First-principles data

formula  system  functional  remark  quadrupole coupling C_Q of ¹¹⁵In [MHz]  field-gradient asymmetry η
amorphous InGaZnO4 (cooled at 3 K/ps)  In atom (bonded to 5 O; 1.97 Å from the defect) at an O vacancy (charge +2; the missing O was bonded to 2 In, 1 Ga and 1 Zn; nearest metals In at 2.0 Å, Zn at 2.1 Å, Ga at 2.3 Å, In at 2.8 Å and In at 2.8 Å)  r2SCAN  such values missed their lab check, which had only other elements; a learned potential made the glass; includes a lasting rearrangement of the glass; the sign means little, as η is near 1  -159  0.98